DFT results

Crystal	Symmetry	System	Method	E_ads of CO (r2SCAN) [eV]
CoPd2Sn3Te3(0 0 1) surface	No. 29	slab: large	r²SCAN	-1.92